| Crystal | System | Method | Remark | Result |
|---|---|---|---|---|
| oxygen vacancy with incorporated sulfur near the interface between amorphous Al2O3 and the amorphous InGa3Zn2O8 beneath it | 0.3 Å into the amorphous InGa3Zn2O8 from interface 1 | HISS | one site in one model; includes a wider rearrangement of the stack; not checked against measurements | Eb(S) at constant q = +1 (vs. free S atom, Eb > 0 means bound) 2.40 eV |
| V_O with added S near the a-SiO2/a-InGaZnO4 interface (model 2) | 2.3 Å into the amorphous InGaZnO4 from interface 1 | HSE06 | one site in one model; includes a wider rearrangement of the stack; not checked against measurements | Eb(S) at constant q = 0 (vs. free S atom, Eb > 0 means bound) 4.59 eV |
| oxygen vacancy with incorporated sulfur near the interface between amorphous HfO2 and the amorphous In2O3 beneath it | 1.0 Å into the amorphous HfO2 from interface 1 | HISS | one site in one model; a lower structure may be missing; not checked against measurements | Eb(S) at constant q = +2 (vs. free S atom, Eb > 0 means bound) 3.00 eV; S binding energy with EF at the valence band edge of a-In2O3 (free-atom reference, positive = bound) 5.95 eV; binding energy with respect to atomic S (positive = exothermic binding) at EF = EV + Eg/2 of amorphous In2O3 3.00 eV; dissociation energy for release of a free S atom, EF = E_CBM of a-In2O3 4.44 eV |
| oxygen vacancy with incorporated sulfur near the interface between amorphous Al2O3 and the amorphous InGaZnO4 beneath it | 0.6 Å into the amorphous Al2O3 from interface 1 | HISS | one site in one model; a lower structure may be missing; includes a wider rearrangement of the stack; not checked against measurements | Eb(S) at constant q = +2 (vs. free S atom, Eb > 0 means bound) 0.73 eV |
| oxygen vacancy with incorporated sulfur near the interface between amorphous Al2O3 and the amorphous InGaZn4O7 beneath it | 0.2 Å into the amorphous Al2O3 from interface 1 | HISS | one site in one model; a nearby site is lower; a lower state of another sort isn't counted; a lower structure may be missing; not checked against measurements | Eb(S) at constant q = +2 (vs. free S atom, Eb > 0 means bound) 2.43 eV; binding energy with respect to atomic S (positive = exothermic binding) at EF = EV + Eg/2 of amorphous InGaZn4O7 2.43 eV |